compound & system & theory & remark & activation barrier with respect to the separately adsorbed reactants [eV] \\
\hline
reaction MoO2Br2* + SiCl3* → MoO2Br* + SiBrCl3* on Si-terminated hexagonal MoSi2(10-11) & - & RPBE//rev-vdW-DF2 & the surface itself rearranges; a lower path, on which other bonds change too, may exist; further bonds break past the saddle & 1.29 \\
reaction AlH3I* + Cu* → AlH2I* + CuH* on Cu(111) & - & RPBE//rev-vdW-DF2 & a bond is so stretched that an adsorbate may be little more than its pieces & 0.22 \\
WOF$_{4}$* + H* -> WOF$_{3}$* + HF* step on the Si-terminated tetragonal WSi$_{2}$(112) slab & - & rev-vdW-DF2 & this method missed its lab check & 1.55 \\
the reaction Si3H8* + Cl* → SiH3SiH2SiH2* + HCl* on Ni-terminated δ-Ni2Si(100) (axes b < a < c) & - & optB88-vdW//rev-vdW-DF2 & the same calculation in rev-vdW-DF2 missed its lab check; an adsorbate has partly split; only an estimate, as no saddle converged & 1.29 \\
MoCl$_{5}$* + Si* → MoCl$_{4}$* + SiCl* on Si-terminated Mo$_{5}$Si$_{3}$(110) & - & RPBE//rev-vdW-DF2 & further bonds break past the saddle & 1.04 \\
the reaction CH3C(CH3)O* + O* → CH3C(CH2)O* + OH* on Mo(110) & - & RPBE//rev-vdW-DF2 & - & 1.42 \\
CH$_{2}$C(CH)CH$_{2}$ + O → CH$_{2}$C(C)CH$_{2}$ + OH reaction with all species adsorbed on Ru(10$\bar{1}$1) & - & rev-vdW-DF2 & this method missed its lab check & 1.21 \\
acac(ads) + CH$_{3}$CH$_{2}$OH(ads) → Hacac(ads) + CH$_{3}$CH$_{2}$O(ads) on Ir(111) & Hacac: acetylacetone (enol), acac: acetylacetonate & optB88-vdW//rev-vdW-DF2 & the same calculation in rev-vdW-DF2 missed its lab check; the saddle is only one stage's, and another may be higher; DFT didn't follow the whole path; the top lies below the separated reactants or products & -0.08 \\
adsorbed SiCl + adsorbed H → adsorbed HCl + adsorbed Si over Rh(211) & - & rev-vdW-DF2 & this method missed its lab check; the path may rise further; only an estimate, as no saddle converged; a reactant or product has no intact minimum & 3.03 \\
the reaction H2O* + Cl* → HCl* + OH* on Al/Sc-terminated Al3Sc(111) & - & RPBE//rev-vdW-DF2 & - & 0.89 \\
reaction Mo(N(CH3)2)2(NH2)* + H* → Mo(N(CH3)2)(NH2)* + HN(CH3)2* on Mo/N-terminated β-Mo2N(001) & - & RPBE//rev-vdW-DF2 & the saddle is only one stage's, and another may be higher; DFT didn't follow the whole path & 1.54 \\
reaction MoCl$_{4}$* + SiI$_{3}$* → MoCl$_{3}$* + SiClI$_{3}$* on the Si-terminated Mo$_{3}$Si(110) surface & - & RPBE//rev-vdW-DF2 & - & 1.17 \\
conversion of the adsorbates Al(CH$_{3}$CH(CH$_{2}$)CH$_{3}$)3 and CuI into the adsorbates Al(CH$_{3}$CH(CH$_{2}$)CH$_{3}$)3I and Cu on θ-CuAl$_{2}$(001) terminated by aluminum & - & RPBE//rev-vdW-DF2 & only an estimate, as no saddle converged; further bonds break past the saddle & 1.77 \\
reaction of adsorbed CpTiCl3 with adsorbed Al(CH$_{3}$)$_{2}$ to give adsorbed CpTiCl2 and Al(CH$_{3}$)$_{2}$Cl on Al$_{3}$Ti(110) with Al termination & - & r²SCAN+rVV10//rev-vdW-DF2 & the same calculation in rev-vdW-DF2 missed its lab check; may include the slab's own magnetism; a lower minimum lies just before the saddle; further bonds break past the saddle; the top lies below the separated reactants or products & -0.05 \\
conversion of Al(N(CH$_{3}$)$_{2}$)3 and TaI$_{5}$ into Al(N(CH$_{3}$)$_{2}$)3I and TaI$_{4}$ (all adsorbed) on the aluminum-terminated (110) face of Al$_{3}$Ta & - & rev-vdW-DF2 & this method missed its lab check & 1.01 \\
the reaction TiNCl2* + H* → TiNCl* + HCl* on N/Ti-terminated TiN(100) & - & optB88-vdW//rev-vdW-DF2 & the same calculation in rev-vdW-DF2 missed its lab check; freeing the products takes more than this barrier; only an estimate, as no saddle converged; a reactant or product has no intact minimum & 2.49 \\